First-principles data

crystal & system & theory & remark & harmonic wavenumber [1/cm] \\
\hline
α-cristobalite SiO$_{2}$(101) with a single-silanol density of 4.9 nm⁻² & band of the Hf-Cl stretch of Cl bonded to Hf (one mode per cell) at the reacting site after the step Zr-O-H* + HfCl4 → Zr-O-HfCl3* + HCl (earlier: ZrCl4 binds at O-H and loses Cl as HCl, then H2O replaces the grafted group's Cl with OH, releasing HCl (three times)), 1.6 nm² supercell & rev-vdW-DF2 & such values missed their lab check in r2SCAN+rVV10; the product may have lower forms; less sure, as it couples to atoms that were held & 319 \\